Simulation summary

SevenNet-0 (machine-learned potential) gives In3N2P (space group #156) (+2% uniaxial strain along [11-20]) a lowest Γ-point phonon frequency excluding acoustic modes (imaginary reported as negative) of 19.92 cm^-1. PBEsol gives NbRuSi (space group P4/nmm) a lowest Γ-point phonon frequency excluding acoustic modes (imaginary reported as negative) of 140.6 cm^-1, a 300 K lattice-scattering resistivity in the basal plane of 27.40 micro-ohm cm, a ρ_ph(300 K) along c of 77.10 micro-ohm cm, an electron-phonon coupling parameter of 0.553 and an electronic mean free path ℓ at 300 K of 3.407 nm. PET-MAD-S 1.6 (machine-learned potential) gives Zr3N2 (space group #166) (+1.2% uniaxial strain along [1-100]) a lowest Γ-point phonon frequency excluding acoustic modes (imaginary reported as negative) of 115.3 cm^-1. HSE12s predicts that PtPd2 (space group #164) (+3% biaxial strain in the (0001) plane, other dimensions held) has a lowest Γ-point phonon frequency excluding acoustic modes (imaginary reported as negative) of 71.06 cm^-1. PBEsol gives WMoVCrC2 (space group #99) a lowest Γ-point phonon frequency excluding acoustic modes (imaginary reported as negative) of 124.6 cm^-1. r2SCAN predicts that RbBaBi (space group #194) has a lowest Γ-point phonon frequency excluding acoustic modes (imaginary reported as negative) of 50.51 cm^-1. rVV10 predicts that WSnS2Se2 (space group #160) has a lowest Γ-point phonon frequency excluding acoustic modes (imaginary reported as negative) of 20.30 cm^-1. r2SCAN gives AuZn5 (space group #189) (-0.5% biaxial strain in the (0001) plane) a lowest Γ-point phonon frequency excluding acoustic modes (imaginary reported as negative) of 84.71 cm^-1.